Calculated properties

According to r2SCAN molecular dynamics, the recoil ejection of HfCl from the surface of initially clean m-HfO<sub>2</sub>(-111) carrying 3.1 added HCl per nm² (kick along the outward normal to the group HfCl as a whole, which has 5 Hf-O bonds to the surface and whose Hf lies 2.47 Å below the highest atom, 1.31 nm² cell at 0 K, one trajectory after a recoil of 25.35 eV, the departing fragment being the kicked atoms with any ligands that hung on them, less any that have broken away) has a kinetic energy of the departing fragment along the surface normal at t = 11.8 fs of 23.65 eV, a kinetic energy of the departing fragment along the surface normal at t = 22.3 fs of 20.95 eV, a kinetic energy of the departing fragment along the surface normal at t = 34.3 fs of 17.55 eV, a kinetic energy of the departing fragment along the surface normal at t = 47.8 fs of 13.84 eV, a kinetic energy of the departing fragment along the surface normal at t = 62.8 fs of 10.30 eV and a kinetic energy of the departing fragment along the surface normal at t = 80.8 fs of 7.95 eV.

According to rev-vdW-DF2, CH2CCHC adsorbed on Al-terminated Ni2Al3(10-11) (remark: this method missed its lab check) has a formation energy ΔE<sub>f</sub> with respect to gaseous CH<sub>4</sub> and H<sub>2</sub> of 4.21 eV.

According to r2SCAN+rVV10, the band of the O-H stretch of hydrogen-bonded OH bonded to Si (the lower in wavenumber of 2 such; one mode per cell) at the reacting site after the step O-H* + O-Ru(C5H5)* → (O)2Ru* + CpH (earlier: RuCp2 binds at O-H and loses Cp as CpH) on OH-terminated amorphous SiO<sub>2</sub> (4.1 OH nm⁻²) (1.5 nm² cell) (remark: such values missed their lab check in r2SCAN+rVV10; one small patch, and a learned potential made the glass; the product may have lower forms; rough for a hydrogen-bonded group) has a fundamental frequency in the Morse oscillator model of 3206 1/cm.

At the B3LYP-D4/C-PCM level, the first transition state in the aqueous cleavage of the Si-N bond of Si(NHSiH3)(NH2)2-NHSiH3 (a cluster model of silicon nitride) by HO2⁻ (keeping its O-O bond) (3 further explicit waters, etchant at 1 mol/L, associative path; at this point: Si-O forms) shows an internuclear distance of the scissile Si–N bond to the leaving group of 1.728 Å, an imaginary frequency magnitude of 119 1/cm, a length of the forming Si–O bond of 2.423 Å and an angle θ between the incipient bond and the bond to the leaving group (LG) of 78 degrees.

According to HSE06 hybrid DFT, a Ga dangling bond (backed by two As and one O) with added NH2 near the interface of Al2O3 on cation-terminated In0.5Ga0.5As(001) (0.3 Å into the In0.5Ga0.5As from interface 2, the lower cation-terminated (001) face of In0.5Ga0.5As against Al2O3) (remark: one site in one model; the site was built around H, so may be tight; a lower structure may be missing; the passivant also bonds to other atoms; not checked against measurements) has a passivation reaction energy (negative if exothermic) exchanging atoms with N<sub>2</sub> molecules and H<sub>2</sub> molecules at a Fermi level at mid-gap of In<sub>0.5</sub>Ga<sub>0.5</sub>As of -0.95 eV and a passivation reaction energy (negative if exothermic) from NH<sub>3</sub>, releasing 1/2 H<sub>2</sub>, Fermi level at mid-gap of In<sub>0.5</sub>Ga<sub>0.5</sub>As of 0.17 eV.

According to r2SCAN on HSE06 geometries, a complex of a hafnium substitutional on aluminum and a hafnium substitutional on aluminum (HfAl–HfAl) in alpha-Al<sub>2</sub>O<sub>3</sub> (charge +1, spin 1/2, about D3 symmetry, nucleus: O with 3 Al at 1.85 to 2.00 Å and 1 Hf at 2.01 Å, 2.01 Å from the atom with the most spin, mean of 6 alike) has a ∫(ρ↑ − ρ↓) dV over the atom's Voronoi cell of 0.018 electrons.

According to harmonic transition-state theory on RPBE//rev-vdW-DF2, *CH<sub>3</sub>C(O)<sub>2</sub>CHC(CH<sub>2</sub>)O → *CH<sub>3</sub>C(O)<sub>2</sub>CHC(CH)O + *H over Ir(100) has a log10 of the forward rate constant in s⁻¹ at 200 °C of 7.6, a log10 of the forward rate constant in s⁻¹ at 300 °C of 8.6, a log10 of the forward rate constant in s⁻¹ at 400 °C of 9.3 and a log₁₀(k_−1/s⁻¹), reverse step, per site with θ = 1 for each reacting adsorbate, T = 300 °C of 7.0.

According to HSE06 ΔSCF on r2SCAN+rVV10 geometries, a C atom (in C3H9Si; bonded to 3 H and Si; one of 3 alike) of reacted SiMe3Cl (split into C3H9Si (on O) and Cl (on Zr)) on clean (001) face of ZrO<sub>2</sub> in the monoclinic phase (coverage 0.93 per nm²) (remark: not checked against measurements; the surface is metastable, as it has a lower form; other products may be lower) has a C 1s binding energy minus that of C bonded to 3 H and one Si in Si(CH3)3Cl gas of -0.90 eV.

According to PBE0-D3(BJ) on r2SCAN+rVV10 geometries, the reaction Si-C + CH3OH → Si-OCH3 + H-C of one molecule with one Si-C bond in amorphous hydrogenated silicon carbide (a-SiC:H) containing 42 at.% hydrogen (Si<sub>40</sub>C<sub>44</sub>H<sub>60</sub> model) (at one 1.91 Å bond picked for a low transition state, with the attacked Si bonded to 1 H and 3 C, and the leaving C to 1 H and 3 Si at angles of 101°, 103° and 131° to the bond) (remark: the same calculation in r2SCAN+rVV10 missed its lab check on reaction energies; the glass is a bond-switching model) has an E(product) − E(empty glass) − E(free molecule) of -1.29 eV.

According to HSE06 hybrid DFT, a Si atom (bonded to 1 H at 1.71 Å and 3 C at 1.83 to 1.85 Å; bonded to the added H; 0.9 Å into the 4H-SiC from the interface at the Si face (0001) of 4H-SiC) at an O vacancy with added H (charge +1; 0.8 Å into the amorphous SiO2 from the interface at the Si face (0001) of 4H-SiC) in a stack of nitrided SiO<sub>2</sub>/4H-SiC (polar faces) (remark: one small model of the interface; a lower structure may be missing) has an IAO partial charge on Si in the ground state of 1.06 e.

At the DD-r2SCAN level, a complex of a magnesium substitutional on silicon and a vacant silicon site (MgSi–VSi) in 4H-SiC in P6<sub>3</sub>mc (on the hexagonal site of Si and the quasi-cubic site of Si, net spin 2 μB at charge -2 and 3 μB at charge -3) (remark: the same atoms are lower as another defect; the spin is unsure; may be a broken-symmetry spin state; the pair isn't bound at some charges) shows an E(2-/3-) - E<sub>VBM</sub> of 2.33 eV and an E<sub>CBM</sub> - E(2-/3-) of 1.17 eV.

At the r2SCAN+rVV10//rev-vdW-DF2 level, the reaction Mo(CH2CHCH2)Cp(CO)2* → Mo(CH2CCH2)Cp(CO)2* + H* on Mo(321) precovered with 10.8 NH per nm² (1.67 nm² cell) (remark: the same calculation in rev-vdW-DF2 missed its lab check on clean surfaces' barriers; an adsorbed state may be short-lived; it may split as it lands) shows a reaction barrier measured from the adsorbed reactant of 1.16 eV.

At the LAK on r2SCAN geometries level, a Ga atom (bonded to 4 O; 3.59 Å from the defect) at interstitial H (charge -1; as H on metal; nearest metals Ga at 1.7 Å, Ga at 1.8 Å, Ga at 2.6 Å, Ga at 2.9 Å and Ga at 3.2 Å) in amorphous Ga2O3 (remark: such values missed their lab check; a learned potential made the glass; usually not the lowest form at this charge) shows a gallium-71 quadrupolar coupling C_Q of -20.0 MHz.

According to LAK on r2SCAN geometries, a Ga atom (bonded to 5 O; 3.73 Å from the defect) at interstitial H (charge +1; as a hydroxyl; nearest metals Ga at 2.4 Å, In at 2.6 Å, In at 2.7 Å, In at 2.9 Å and Ga at 3.1 Å) in amorphous In-Ga oxide (In:Ga = 1:2) (remark: such values missed their lab check; a learned potential made the glass; the sign means little, as η is near 1) has a gallium-71 quadrupolar coupling C_Q of -15.9 MHz.

At the r2SCAN meta-GGA level, a Zn atom (bonded to 4 O; 3.85 Å from the defect) at an O vacancy holding one H (charge +1; as H on metal; the missing O was bonded to 1 In and 3 Zn; nearest metals Zn at 1.7 Å, In at 1.9 Å, Zn at 2.2 Å, Zn at 2.7 Å and In at 3.3 Å) in amorphous InZnO_x (In/Zn = 1/2) (remark: such values missed their lab check; a learned potential made the glass; the sign means little, as η is near 1) shows an electric quadrupole interaction constant C_Q(⁶⁷Zn) of 12.7 MHz and an asymmetry parameter of the nuclear quadrupole interaction of 0.99.

According to HSE06-D3(BJ)//r2SCAN+rVV10 with a CCSD(T) cluster correction, the etch step (*Si)(*SiH)2Si(OH) + H2O(g) + NH3(g) → (*SiH)2Si(OH)2 + *SiH + NH3(g) (H2O breaking the Si-Si back bond, with NH3 as the proton's relay) on Si(110):H (1 H per top Si) (1.25 nm² cell) (remark: r2SCAN+rVV10 missed its lab check on barriers; a higher saddle may lie on the way; the saddle covers only a later part of the step; the saddle covers only part of the step) has a ΔE‡_rev (adsorbed products → TS) of 1.60 eV.